According to PBEsol, tetragonal ordered Cd0.2Zn0.8Te0.8S0.2 (No. 82) has a harmonic average of the effective mass of holes over crystal directions of 0.212 m0, a shear modulus (VRH average) of 23.09 GPa, a modulus of elasticity (Hill average) of 60.38 GPa, an elastic stiffness c11 of 77.90 GPa and an elastic stiffness c12 of 36.28 GPa. At the LDA level, orthorhombic Al4GaN3O3 (No. 25) (remark: doubtful) shows a harmonic average of the effective mass of holes over crystal directions of 2.313 m0. According to PBEsol, Cd3ZnSe2Te2 (P3m1) (remark: doubtful: the gap is so narrow that the bands may be inverted) has a harmonic average of the effective mass of holes over crystal directions of 0.146 m0. According to TM, Sc3InO6 (R-3) (remark: doubtful) has a harmonic average of the effective mass of holes over crystal directions of 2.552 m0. According to GAM, triclinic Br2ClCr (No. 1) (remark: doubtful) has a harmonic average of the effective mass of holes over crystal directions of 2.680 m0. According to PBEsol, tetragonal ordered Rb1.5K0.5O (No. 115) has a harmonic average of the effective mass of holes over crystal directions of 3.038 m0, a shear modulus (VRH average) of 9.92 GPa, a modulus of elasticity (Hill average) of 26.63 GPa, an elastic stiffness c11 of 41.63 GPa and an elastic stiffness c12 of 32.37 GPa. At the mBJ level, rhombohedral ordered Mg0.25Cd0.5Zn0.25Te (No. 160) shows a harmonic average of the effective mass of holes over crystal directions of 0.364 m0. According to r²SCAN, SnGeSi4 (Cm) has a harmonic average of the effective mass of holes over crystal directions of 0.171 m0. At the vdW-DF-C09 level, Na2TlBiI4Br2 (P1) shows a harmonic average of the effective mass of holes over crystal directions of 1.032 m0. According to r²SCAN, monoclinic As3Ba2In2PSr (No. 8) has a harmonic average of the effective mass of holes over crystal directions of 0.573 m0, a maximum zone-centre phonon frequency ω_max of the modelled cell of 245.8 1/cm and an energy of mixing ΔE_mix (reference states: Ba2SrIn2As4 and Ba2SrIn2P4, both in space group C2/m) of 5.711 meV atom⁻¹. At the PBEsol level, tetragonal CuLiS4Sc2 (No. 121) (remark: doubtful) shows a harmonic average of the effective mass of holes over crystal directions of 2.139 m0. At the HSE06+D3(BJ) level, monoclinic Br6F3La2Y (No. 12) shows a harmonic average of the effective mass of holes over crystal directions of 1.569 m0, a shear modulus (VRH average) of 13.69 GPa, a modulus of elasticity (Hill average) of 34.41 GPa, a maximum zone-centre phonon frequency ω_max of the modelled cell of 468.9 1/cm and a Poisson's ratio (Hill) of 0.257.